DFT-PBEsol predicts that the (101) facet of tetragonal SmCo₂Ge₂ (space group I4/mmm, #139) (11.0 Å film) has a magnetic moment of 1.13 μB per atom.

WC gives the (100) facet of tetragonal VGe₂ (space group I4/mmm, #139) (4.9 Å film) a work function of 4.50 eV.

HISS predicts that a sheet of RhTeBr has an ionization energy of 6.52 eV.

SOGGA11 predicts that InSb2S4F (space group C2/m) (remark: doubtful: it includes the strain energy of another functional's geometry) has a formation energy of -0.51 eV per atom.

DFT-r2SCAN gives neutral antisite Au on the Zn sublattice in tetragonal SrAuZn₂Ga (space group I4mm, #107) (25-atom cell, from the pure elements) a formation energy of -0.29 eV.

PBEsol+DMFT gives the (10-11) surface of MgFe6Ge4 (space group R-3m) (4.2 Å film) a largest lasting moment of a d shell in the paramagnet of 1.662 μB, a largest instantaneous moment of a d shell of 2.291 μB and a mass enhancement of the quasiparticles of 3.573.

DFT-r2SCAN gives monoclinic CaAl₂SiO₆ (space group Cc, #9) a lattice constant a of 9.631 Å, a lattice constant b of 8.631 Å and a lattice constant c of 5.268 Å.

DFT-PBEsol gives a neutral Al-on-Mg antisite (next to 11 Al and 1 Mg) in Mg3Al13 (space group Amm2) (32-atom cell, Mg-rich) a formation energy of -0.04 eV.

DFT-HSE06 gives tetragonal TaMoC₂ (space group P4/mmm, #123) a density of states within about 0.4 eV of the Fermi level of 0.367 states/eV per atom.

revTPSS gives cubic Cr₃Pd (space group Pm-3n, #223) a density of states within about 0.4 eV of the Fermi level of 1.382 states/eV per atom.

HISS predicts that the (010) surface of Sc2Te3 (space group Immm) (14.4 Å film) has an ionization energy of 5.54 eV.

DFT-PBEsol gives Mn substituting for Ga in zinc-blende GaN (space group F-43m) (1 in 16) a substitution energy of 1.99 eV.

MACE-MPA-0 (machine-learned potential) predicts that Ca3Zn2Ga (space group P-3m1) has a lowest optical phonon at the zone centre (negative if imaginary) of 56.91 cm⁻¹.

rev-vdW-DF2 gives ZrRuRhGa (space group F-43m) a density of states within about 0.2 eV of the Fermi level of 0.104 states/eV per atom.

MACE-MPA-0 (machine-learned potential) gives monoclinic YTaSe₄ (space group C2/c, #15) a volume of 25.3 Å³ per atom.

DFT-r2SCAN gives neutral antisite W on the Nb sublattice in trigonal NbW₂ (space group P-3m1, #164) (36-atom cell, Nb-rich) a formation energy of 0.17 eV.

r2SCAN+rVV10 predicts that the (110) facet of tetragonal V₄Cr₅ (space group I4/mmm, #139) (12.2 Å film) has a calculated band gap of 0.00 eV.

DFT-HSE06 predicts that an In-on-Pd substitution in a sheet of PdGeS₃ (1 in 4) has a calculated gap between filled and empty levels of 0.000 eV.

DFT-PBEsol gives orthorhombic Ti₅NbZn₆ (space group Immm, #71) a calculated band gap of 0.00 eV.

DFT-r2SCAN gives monoclinic IrSnSe (space group P2₁/c, #14) a volume of 20.4 Å³ per atom.

r2SCAN+SOC predicts that a neutral Pt-on-La antisite (next to 2 Pt and 2 Ru) in La8Ru3Pt2 (space group P-1) (26-atom cell) has a density of states within about 0.4 eV of the Fermi level of 0.701 states/eV per atom.

BEEF-vdW gives a neutral N vacancy (site 4 of 5) in trigonal Ta₂NbV₂N₅ (space group P3m1, #156) (40-atom cell) a density of states within about 0.4 eV of the Fermi level of 0.263 states/eV per atom, a spin polarisation near the Fermi level of 10.74 %, a net spin moment of the cell of 0.755 μB and a largest spin moment on one atom of 0.265 μB.

DFT-r2SCAN gives a Fe-on-Pb substitution in beta-PbO₂ (space group P4₂/mnm, #136) (1 in 8) (remark: doubtful: the moment doesn't fit the electron count, so bands are partly filled on this k-mesh) a net spin moment of the cell of 2.741 μB and a largest spin moment on one atom of 2.569 μB.

BEEF-vdW predicts that NdCuAl3 (space group I4mm) has a magnetic moment of 0.68 μB per atom.